{"compound": "NbTa2N3", "space_group": "Amm2", "method": "PBEsol", "Debye characteristic temperature from elastic data [K]": 655.7}
{"compound": "CsIrTe2", "space_group": "P63/mmc", "method": "HSE06", "Debye characteristic temperature from elastic data [K]": 196.8}
{"compound": "Au2InAsTe4", "space_group": "P1", "method": "r2SCAN", "Debye characteristic temperature from elastic data [K]": 111.5}
{"compound": "ScBaLiAs2", "space_group": "I-4m2", "method": "PBEsol", "Debye characteristic temperature from elastic data [K]": 267.4}